First-principles data

| crystal | symmetry | expt. | method | remark | result |
|---|---|---|---|---|---|
| Zn2V2O7(021) (C2/m) covered by Ti2AlN(0001) (P6_3/mmc) | - | - | r2SCAN+rVV10 with HSE06 band edges | this method failed a lab check: a barrier's change between two metals on one substrate | barrier height ΦBn 0.267 eV; barrier height ΦBp 3.19 eV |
| film of SnSe(010) (Cmcm) on SnO2(100) (P4_2/mnm) | - | - | r2SCAN+rVV10 with HSE06 band edges | - | valence band offset of SnSe with respect to SnO2 3.50 eV; conduction band offset of SnSe with respect to SnO2 1.14 eV |
| Ta2Ga | P42/mnm | - | r2SCAN | - | E_form -0.3 eV atom⁻¹ |
| Cmcm HfTe5(010) on Cmcm FeAl6(001) | - | - | r2SCAN+rVV10 | - | work of separation 0.905 J m-2; shortest distance across the interface 2.53 Å; contact potential difference (CPD) 0.432 eV |
| TaO2(100) (P4_2/mnm)/Ta2B(101) (I4/mcm) stack | - | - | r2SCAN+rVV10 | - | work of separation 2.63 J m-2; shortest distance across the interface 1.96 Å; contact potential difference (CPD) 0.979 eV |
| SnSe(100) (Pnma)/NbBO4(110) (I4_1/amd) stack | - | - | r2SCAN+rVV10 | - | work of separation 0.268 J m-2; shortest distance across the interface 2.94 Å; interfacial dipole energy -1.29 eV |
| monolayer PtSTe stacked on monolayer PtTe2 | - | - | r2SCAN+rVV10 | - | interlayer binding energy 14.8 meV/Å^2; vdW gap width 3.76 Å; interface dipole potential step -0.118 eV |
| PbI2 monolayer supported on Mo(111) | - | - | r2SCAN+rVV10 | - | unrelaxed work of separation W_sep 0.755 J m-2; height of the monolayer above the substrate surface 2.01 Å; WF of the contact 4.14 eV; change in E_vac after adding the 2D layer -0.438 eV |
| Rb2S3(110) (Cmc2_1)/Si(100) (Fd-3m) stack, lattice match 2 | - | - | r2SCAN+rVV10 | - | work of separation 0.793 J m-2; shortest distance across the interface 2.17 Å; interfacial dipole energy -1.79 eV |
| Pm-3m VRh3(110) on Pnma LaGaO3(001) | - | - | r2SCAN+rVV10 | - | shortest distance across the interface 1.79 Å; interfacial dipole energy 0.0164 eV |
| film of YPO4(100) (I4_1/amd) on Y2GeO5(20-1) (C2/c) | - | - | r2SCAN+rVV10 with HSE06 band edges | - | valence band offset of YPO4 with respect to Y2GeO5 -0.370 eV; conduction band offset of YPO4 with respect to Y2GeO5 1.64 eV |
| NbSe2(0001) (P6_3/mmc)/CaZn2As2(0001) (P-3m1) stack | - | - | r2SCAN+rVV10 | - | shortest distance across the interface 2.68 Å; interfacial dipole energy 1.15 eV |
| Zn0.4375Cd0.5625Se/Zn0.125Cd0.25Mg0.625S0.125Se0.875 on InP(001) | - | - | HSE06+SOC | - | conduction band offset of Zn0.125Cd0.25Mg0.625S0.125Se0.875 with respect to Zn0.4375Cd0.5625Se 0.579 eV; valence band offset of Zn0.4375Cd0.5625Se with respect to Zn0.125Cd0.25Mg0.625S0.125Se0.875 0.504 eV; calculated bandgap of Zn0.4375Cd0.5625Se 1.68 eV; calculated bandgap of Zn0.125Cd0.25Mg0.625S0.125Se0.875 2.77 eV |
| Ag on GaAs(110) | - | Ag on GaAs: Schottky barrier for electrons = 0.88 eV (300 K), Schottky barrier for holes = 0.63 eV (300 K, typical value, clean interface, zero field) | r2SCAN with HSE06 band edges | this method failed a lab check: a barrier's change between two contacts on one III–V crystal; this method failed a lab check: a barrier's change between two nitrides or other such compounds on Si or Ge | barrier height ΦBn 0.726 eV; barrier height ΦBp 0.500 eV |
| Pnma Ni3B(011) on Fd-3m HfMo2(110) | - | - | r2SCAN+rVV10 | - | work of separation 5.93 J m-2; shortest distance across the interface 2.14 Å; contact potential difference (CPD) 0.665 eV |
| film of BP(110) (F-43m) on LaScO3(100) (Pnma) | - | - | r2SCAN+rVV10 with HSE06 band edges | - | valence band offset of BP with respect to LaScO3 2.98 eV; conduction band offset of BP with respect to LaScO3 -0.911 eV |
| PbSn0.75Ti0.25O3/PbHfO3 interface on BaHf0.5Ti0.5O3(001) | - | - | a dielectric-dependent hybrid+SOC | this method failed a lab check: barrier for electrons | conduction band offset of PbHfO3 with respect to PbSn0.75Ti0.25O3 0.471 eV |
| La2O2S(0001) (P-3m1) covered by Ta(111) (Im-3m) | - | - | r2SCAN+rVV10 with HSE06 band edges | this method failed a lab check: a barrier's change between two metals on one substrate | barrier height ΦBn 0.838 eV; barrier height ΦBp 3.25 eV |
| LaScO3/YScO3 interface on KTaO3(001) | - | - | a dielectric-dependent hybrid+SOC | - | valence band offset of LaScO3 with respect to YScO3 -0.0250 eV; calculated bandgap of LaScO3 6.20 eV; calculated bandgap of YScO3 6.53 eV |
| PbZrO3(001) (Pbam)/MgGeAs2(001) (I-42d) stack | - | - | r2SCAN+rVV10 | - | work of separation 1.08 J m-2; shortest distance across the interface 1.99 Å; interfacial dipole energy -1.35 eV |
| AlP(110) (F-43m) covered by TbMg(110) (Pm-3m) | - | - | r2SCAN+rVV10 with HSE06 band edges | this method failed a lab check: a barrier's change between two metals on one substrate; 4f levels left out | barrier height ΦBn 0.439 eV; barrier height ΦBp 1.83 eV |
| film of RuP2(010) (Pnnm) on GaF3(10-11) (R-3c) | - | - | r2SCAN+rVV10 with HSE06 band edges | - | valence band offset of RuP2 with respect to GaF3 4.34 eV; conduction band offset of RuP2 with respect to GaF3 -2.38 eV |
| Y4Ti3SnO14 | R-3m | - | HSE06 | - | calculated band gap 4.8 eV |
| I4/mmm TiAl3(001) on R-3m CaCN2(01-12) | - | - | r2SCAN+rVV10 | this method failed a lab check: work of separation | work of separation 0.957 J m-2 |